CaMgAsO4F (space group C2/c), Ge substituting for As, 1 in 4 by HSE06 => lattice constant a 6.763 angstrom, unit-cell edge length b 9.029 angstrom, lattice parameter c 7.152 angstrom, doped-site bond distance d_avg, averaged over the 4 nearest neighbours 1.749 angstrom, relative change in volume per atom 0.956 %
CaNi4O8 (space group R-3m), Au substituting for Ni (site 1 of 2), 1 in 8 by PBEsol => lattice constant a 5.758 angstrom, lattice parameter c 16.39 angstrom, doped-site bond distance d_avg, averaged over the 6 nearest neighbours 1.995 angstrom, relative change in volume per atom 3.156 %
gamma-TiAl by r2SCAN => lattice constant a 2.813 angstrom, lattice parameter c 4.057 angstrom; vs observed: TiAl (tetragonal P4/mmm): a = 2.826, c = 4.074 Å (phase in multiphase Dy-doped Ti-Al alloy, XRD Rietveld refinement)
alpha-quartz SiO2 (space group P3221) by r2SCAN => lattice constant a 4.921 angstrom, lattice parameter c 5.416 angstrom; vs observed: a = 4.91, c = 5.371 Å (α-quartz, polycrystal, natural mineral in ore, XRD Rietveld refinement)